First-principles data

SevenNet-l3i5 (machine-learned potential) gives a neutral Zn vacancy (next to 4 Cd, 4 Pt and 4 Zn) in LiPt3CdZn3 in P-4m2 (32-atom cell, from the pure elements) a defect formation energy of 0.48 eV.